Ca2Li2Si2O7 (space group P6122, hexagonal) by DFT-r2SCAN -> electron density of states mass 0.55 m_e, effective density of conduction states at 300 K 1e+19 per cm³, distance to the next conduction band 0.00 eV, hole mass 10 m_e, hole density of states mass 15 m_e, effective density of valence states at 300 K 1.5e+21 per cm³
KInB2F8 (space group P-3, trigonal) by DFT-r2SCAN -> electron density of states mass 0.90 m_e, effective density of conduction states at 300 K 2.1e+19 per cm³, distance to the next conduction band 1.01 eV, hole mass 6.2 m_e, hole density of states mass 12 m_e, effective density of valence states at 300 K 1.1e+21 per cm³
pyrochlore Ti2Tb2O7 by DFT-r2SCAN -> electron density of states mass 1.7 m_e, effective density of conduction states at 300 K 5.6e+19 per cm³, distance to the next conduction band 0.00 eV, hole mass 1.3 m_e, hole density of states mass 5.4 m_e, effective density of valence states at 300 K 3.1e+20 per cm³
PaAg2Cs2Te4 (space group C2/m, monoclinic) by r2SCAN+rVV10 -> electron density of states mass 5.3 m_e, effective density of conduction states at 300 K 3.1e+20 per cm³, distance to the next conduction band of its spin 0.08 eV, hole density of states mass 20 m_e, effective density of valence states at 300 K 2.3e+21 per cm³, distance to the next valence band of its spin 0.32 eV
BaNiSe2O6 (space group Pnma, orthorhombic) by r2SCAN+U -> electron density of states mass 8.1 m_e, effective density of conduction states at 300 K 5.8e+20 per cm³, distance to the next conduction band of its spin 0.00 eV, hole mass 3.6 m_e, hole density of states mass 4.4 m_e, effective density of valence states at 300 K 2.3e+20 per cm³
Na6OSe2 (space group P-3m1, trigonal) by DFT-r2SCAN -> electron density of states mass 0.25 m_e, effective density of conduction states at 300 K 3.2e+18 per cm³, distance to the next conduction band 2.44 eV, hole mass 1.9 m_e, hole density of states mass 4.3 m_e, effective density of valence states at 300 K 2.3e+20 per cm³
W4Zn3CuO16 (space group P2, monoclinic) by DFT-r2SCAN -> electron density of states mass 3.0 m_e, effective density of conduction states at 300 K 1.3e+20 per cm³, distance to the next conduction band of its spin 1.64 eV, distance to the conduction bottom of the other spin 1.67 eV, hole mass 5.8 m_e, hole density of states mass 3.2 m_e
ZnS (space group P3m1, trigonal) by DFT-r2SCAN -> electron density of states mass 0.20 m_e, effective density of conduction states at 300 K 2.3e+18 per cm³, distance to the next conduction band 0.01 eV, hole mass 1.4 m_e, hole density of states mass 1.8 m_e, effective density of valence states at 300 K 6.3e+19 per cm³ [measured: ZnS (phase not stated): hole mass 0.58 m_e (300 K, zincblende and wurtzite not distinguished)]
C18H15FN2O2 (space group P-1, triclinic) by r2SCAN+rVV10 -> electron density of states mass 6.2 m_e, effective density of conduction states at 300 K 3.9e+20 per cm³, distance to the next conduction band 0.21 eV, hole mass 5.7 m_e, hole density of states mass 5.1 m_e, effective density of valence states at 300 K 2.9e+20 per cm³
YCe3Rb4S8 (space group R-3m, rhombohedral) by r2SCAN+rVV10 -> electron density of states mass 0.83 m_e, effective density of conduction states at 300 K 1.9e+19 per cm³, distance to the next conduction band of its spin 0.00 eV, distance to the conduction bottom of the other spin 0.04 eV, hole density of states mass 18 m_e, effective density of valence states at 300 K 1.9e+21 per cm³
Y6MoO12 (space group R-3) by DFT-r2SCAN -> electron density of states mass 14 m_e, effective density of conduction states at 300 K 1.3e+21 per cm³, distance to the next conduction band 0.03 eV, hole mass 3.8 m_e, hole density of states mass 12 m_e, effective density of valence states at 300 K 9.9e+20 per cm³
Mo4ThRb4O16 (space group C2/c, monoclinic) by DFT-r2SCAN -> electron density of states mass 12 m_e, effective density of conduction states at 300 K 1.1e+21 per cm³, distance to the next conduction band 0.00 eV, hole mass 19 m_e, hole density of states mass 9.0 m_e, effective density of valence states at 300 K 6.8e+20 per cm³
Er2ZnS4 (space group Pnma) by DFT-r2SCAN -> electron density of states mass 1.1 m_e, effective density of conduction states at 300 K 2.7e+19 per cm³, distance to the next conduction band 0.00 eV, hole mass 0.81 m_e, hole density of states mass 0.89 m_e, effective density of valence states at 300 K 2.1e+19 per cm³
MnLi3AsO6 (space group C2, monoclinic) by r2SCAN+U -> electron density of states mass 12 m_e, effective density of conduction states at 300 K 1.1e+21 per cm³, distance to the next conduction band of its spin 0.13 eV, hole mass 9.3 m_e, hole density of states mass 9.6 m_e, effective density of valence states at 300 K 7.4e+20 per cm³
KPbInF6 (space group Imma) by DFT-r2SCAN -> electron density of states mass 1.0 m_e, effective density of conduction states at 300 K 2.6e+19 per cm³, distance to the next conduction band 1.16 eV, hole mass 3.5 m_e, hole density of states mass 7.9 m_e, effective density of valence states at 300 K 5.6e+20 per cm³
Tl2SrInI6 (space group R3) by r2SCAN+rVV10 -> electron density of states mass 8.6 m_e, effective density of conduction states at 300 K 6.3e+20 per cm³, distance to the next conduction band of its spin 2.28 eV, hole mass 7.3 m_e, hole density of states mass 3.9 m_e, effective density of valence states at 300 K 1.9e+20 per cm³
BaSr2As2O8 (space group R-3m, rhombohedral) by DFT-r2SCAN -> electron density of states mass 0.43 m_e, effective density of conduction states at 300 K 7e+18 per cm³, distance to the next conduction band 1.10 eV, hole mass 5.3 m_e, hole density of states mass 8.7 m_e, effective density of valence states at 300 K 6.4e+20 per cm³
YRb2CsCl6 (space group P21/c, monoclinic) by r2SCAN+rVV10 -> electron density of states mass 3.0 m_e, effective density of conduction states at 300 K 1.3e+20 per cm³, distance to the next conduction band 0.00 eV, hole mass 9.6 m_e, hole density of states mass 15 m_e, effective density of valence states at 300 K 1.4e+21 per cm³
Fe4La2SrBa5O15 (space group Cc, monoclinic) by r2SCAN+U -> electron density of states mass 5.3 m_e, effective density of conduction states at 300 K 3.1e+20 per cm³, distance to the next conduction band of its spin 0.00 eV, distance to the conduction bottom of the other spin 0.12 eV, hole mass 15 m_e, hole density of states mass 5.3 m_e
Gd2OSe2 (space group Pnma) by DFT-r2SCAN -> electron density of states mass 1.1 m_e, effective density of conduction states at 300 K 2.8e+19 per cm³, distance to the next conduction band of its spin 0.19 eV, hole mass 1.3 m_e, hole density of states mass 1.3 m_e, effective density of valence states at 300 K 3.6e+19 per cm³
Ca3Mn2Si3O12 (space group I41/a) by r2SCAN+U -> electron density of states mass 10 m_e, effective density of conduction states at 300 K 8.3e+20 per cm³, distance to the next conduction band of its spin 0.00 eV, hole mass 35 m_e, hole density of states mass 16 m_e, effective density of valence states at 300 K 1.6e+21 per cm³
Fe2NdBaO5 (space group Pmma, orthorhombic) by r2SCAN+U -> electron density of states mass 1.1 m_e, effective density of conduction states at 300 K 2.9e+19 per cm³, distance to the next conduction band of its spin 0.48 eV, hole mass 12 m_e, hole density of states mass 17 m_e, effective density of valence states at 300 K 1.7e+21 per cm³
Rb2GeS3 (space group C2/m, monoclinic) by r2SCAN+rVV10 -> electron density of states mass 1.3 m_e, effective density of conduction states at 300 K 3.5e+19 per cm³, distance to the next conduction band 0.74 eV, hole mass 3.1 m_e, hole density of states mass 3.0 m_e, effective density of valence states at 300 K 1.3e+20 per cm³
NaHgSO4F (space group C2/c, monoclinic) by DFT-r2SCAN -> electron density of states mass 0.68 m_e, effective density of conduction states at 300 K 1.4e+19 per cm³, distance to the next conduction band 1.80 eV, hole mass 3.4 m_e, hole density of states mass 6.5 m_e, effective density of valence states at 300 K 4.2e+20 per cm³
K2TlInBr6 (space group R3) by r2SCAN+rVV10 -> electron density of states mass 1.3 m_e, effective density of conduction states at 300 K 3.9e+19 per cm³, distance to the next conduction band 2.24 eV, hole mass 1.7 m_e, hole density of states mass 3.7 m_e, effective density of valence states at 300 K 1.8e+20 per cm³
NaRbTeCl6 (space group P312, trigonal) by r2SCAN+rVV10 -> electron density of states mass 3.0 m_e, effective density of conduction states at 300 K 1.3e+20 per cm³, distance to the next conduction band 0.16 eV, hole mass 17 m_e, hole density of states mass 14 m_e, effective density of valence states at 300 K 1.3e+21 per cm³
C14H10Br2Cu2N4 (space group C2/c, monoclinic) by r2SCAN+rVV10 -> electron density of states mass 8.9 m_e, effective density of conduction states at 300 K 6.7e+20 per cm³, distance to the next conduction band 0.00 eV, hole mass 26 m_e, hole density of states mass 15 m_e, effective density of valence states at 300 K 1.4e+21 per cm³
Cu2Pr2O5 (space group Pbam, orthorhombic) by DFT-r2SCAN -> electron density of states mass 2.5 m_e, effective density of conduction states at 300 K 9.7e+19 per cm³, distance to the next conduction band of its spin 0.00 eV, hole mass 2.5 m_e, hole density of states mass 6.0 m_e, effective density of valence states at 300 K 3.7e+20 per cm³
Au3Rb5O2 (space group Pbam, orthorhombic) by r2SCAN+rVV10 -> electron density of states mass 1.7 m_e, effective density of conduction states at 300 K 5.7e+19 per cm³, distance to the next conduction band 0.00 eV, hole mass 4.2 m_e, hole density of states mass 10 m_e, effective density of valence states at 300 K 8.4e+20 per cm³
Cu7PS6 (space group P213, cubic) by DFT-r2SCAN -> electron density of states mass 0.63 m_e, effective density of conduction states at 300 K 1.2e+19 per cm³, distance to the next conduction band 0.68 eV, hole mass 5.1 m_e, hole density of states mass 9.9 m_e, effective density of valence states at 300 K 7.8e+20 per cm³
C5H4N4S (space group Ibam, orthorhombic) by r2SCAN+rVV10 -> electron density of states mass 3.1 m_e, effective density of conduction states at 300 K 1.4e+20 per cm³, distance to the next conduction band 0.27 eV, hole mass 15 m_e, hole density of states mass 12 m_e, effective density of valence states at 300 K 1e+21 per cm³
BaGdCuO5B (space group P4bm, tetragonal) by DFT-r2SCAN -> electron density of states mass 1.8 m_e, effective density of conduction states at 300 K 6.1e+19 per cm³, distance to the next conduction band of its spin 2.85 eV, hole mass 0.58 m_e, hole density of states mass 2.2 m_e, effective density of valence states at 300 K 8.2e+19 per cm³